Calculated properties

| formula | system | method | remark | height above the topmost non-hydrogen atom of the adsorbate-free surface [Å] |
|---|---|---|---|---|
| hydroxyl-terminated α-Al2O3(0001) at a bridging OH coverage of 15.3 nm⁻² | Al atom (in C3H8AlO2; bonded to 2 O, and to 3 O of the surface) of the adsorbed product of the step O-AlMe(OiPr)* + H2O → O-Al(OH)(OiPr)* + CH4 (earlier: AlMe2(OiPr) monomer binds at O-H and loses Me as CH4), coverage 0.73 per nm² | r²SCAN+rVV10 | the product may have lower forms | 1.0 |
| adsorbate-free Si(100) with buckled Si-Si dimers in a p(2×2) arrangement | O atom (bonded to Mo, and to Si of the surface; O-Mo 1.83 Å, O-surface Si 1.74 Å) of intact adsorbed MoO2Cl2, coverage 0.85 per nm² | r²SCAN+rVV10 | at best metastable, as a reacted form is lower | 0.9 |
| bare, unpassivated (001) surface of the monoclinic polymorph of HfO2 | N atom (in C10H30N5Ta; bonded to 2 C and Ta, and to Hf of the surface; N-C 1.47 Å, N-Ta 2.32 Å, N-surface Hf 2.16 Å) of reacted Ta(NMe2)5 (split into C8H24N4Ta (on Hf and O) and C2H6N (on Hf)), coverage 0.95 per nm² | r²SCAN+rVV10 | the surface is metastable, as it has a lower form; includes a rearrangement of the slab; other products may be lower | 1.3 |
| bare AlN(10-10) | O atom (bonded to C, and to Al of the surface; O-C 1.19 Å, O-surface Al 1.97 Å) of intact adsorbed CoCp(CO)2, coverage 1.08 per nm² | r²SCAN+rVV10 | - | 1.7 |
| bare bixbyite In2O3(111) | F atom (bonded to 2 In of the surface; F-surface In 2.21 to 2.30 Å) of reacted NF3 (split into NO (with O from the slab, on O) and 3 × F (on In)), coverage 0.56 per nm² | r²SCAN+rVV10 | other products may be lower | 0.1 |
| (2×2) phase of fcc-site O on Ir(111) at 1/4 ML coverage | F atom (bonded to Ti, and to Ir of the surface; F-Ti 2.08 Å, F-surface Ir 2.06 Å) of intact adsorbed TiF4, coverage 0.98 per nm² | r²SCAN+rVV10 | partly dissociated, with a bond stretched by over 18%; a bond of the surface opens | 0.8 |
| bare InP(110) | F atom (in F3S, which has no bond to the surface; bonded to S; F-S 1.58 Å; one of 2 alike) of reacted SF6 (split into F3S (with no bond to the surface), 2 × F (on In) and F (on P)), coverage 0.68 per nm² | r²SCAN+rVV10 | other products may be lower | 3.6 |
| pristine (0001) facet of β-phase Si3N4 | O atom (bonded to C; O-C 1.14 Å; one of 3 alike) of intact adsorbed Mo(CO)6, coverage 0.67 per nm² | r²SCAN+rVV10 | the surface is metastable, as it has a lower form; at best metastable, as a reacted form is lower | 4.0 |
| 0.25 ML O(hcp)/Ru(0001)-(2×2) | Cl atom (in Cl3Si; bonded to Si; Cl-Si 2.02 Å) of the adsorbed product of the step Si2Cl6 → SiCl3* + SiCl3* (SiCl3 = trichlorosilyl), coverage 0.99 per nm² | r²SCAN+rVV10 | the product may have lower forms | 3.8 |